Simulation summary

At the r²SCAN+rVV10 level, ZrBrCl in P-6m2 (temperature: 300) shows a lattice thermal conductivity along the most conductive direction at room temperature (dispersion-corrected r2SCAN) of 26.5 W/mK, a worst-direction phonon thermal conductivity kph at room temperature (Boltzmann transport, r2SCAN) of 1.00 W/mK, a lattice thermal conductivity anisotropy κ_max/κ_min at room temperature (dispersion-corrected r2SCAN) of 26.5, a mean κ_lat at room temperature with no phonon–isotope scattering (r2SCAN phonon BTE) of 19.04 W/mK, a r2SCAN+vdW average phonon linewidth-to-frequency ratio at room temperature of 0.5 % and an off-diagonal fraction κOD/κL at room temperature (BTE, r2SCAN) of 0.0 %.
According to r²SCAN+rVV10, Ti2WS8 in Pm (temperature: 300) has a lattice thermal conductivity along the most conductive direction at room temperature (dispersion-corrected r2SCAN) of 19.6 W/mK, a mean κ_lat at room temperature with no phonon–isotope scattering (r2SCAN phonon BTE) of 12.37 W/mK, a four-phonon scattering fraction for heat-carrying modes at room temperature from the Boltzmann transport equation with r2SCAN of 12 % and a phonon mean-free-path at a normalised accumulated thermal conductivity of 0.5 at room temperature (Peierls–Boltzmann equation, r²SCAN) of 76.2 nm.